Q: What does rev-vdW-DF2 give for AlHF$_2$* → AlHF* + F* on Mo(110) (remark: this method puts whole depositions too far uphill; a bond is so stretched that an adsorbate may be little more than its pieces)?
A: The reaction energy (each species adsorbed separately) is 0.49 eV.

Q: What does RPBE//r2SCAN+rVV10 give for the reaction Mg(C5H5)2(g) + H* → MgC5H5* + C5H6(g) (exchange with a surface group; the molecule's C atom bonds to the surface group's H atom, and the rest of the molecule stays on the surface) at a surface N adatom on 2×2-reconstructed Al$_{0.25}$Ga$_{0.75}$N(0001) surface with N adatoms and H coverage (cell cross-section 1.04 nm² parallel to the surface) (remark: not checked against measurements; one random arrangement of the alloy)?
A: The reaction energy (from the separated reactants to the separated products) is 0.67 eV, the reaction energy (from the separated reactants to the adsorbed products, before desorption) is 1.20 eV and the desorption energy of the gaseous product is -0.53 eV.

Task: estimate the r2SCAN+rVV10 result for the reaction Hf(NMe2)4 → C8H23HfN4* + H* (by C-H scission; Hf(NMe2)4 = tetrakis(dimethylamido)hafnium) on clean Ru(0001) (cell footprint 1.01 nm²) (remark: not checked against measurements).
Answer: reaction energy (from the separated reactants to the adsorbed products) -4.51 eV

Task: estimate the rev-vdW-DF2//r2SCAN+rVV10 result for the reaction MoO2Cl2 → MoO2Cl* + Cl* at a full inhibitor layer of butyltrihydroxysilane (bound by Si(nBu)(OH)3 → SiC4H11O3* + ½ H2; 5.6 per nm²), less one molecule per cell, on bare TiN(100) (1.78 nm² cell) (remark: not checked against measurements).
Answer: reaction energy (from the separated reactants to the adsorbed products) -0.12 eV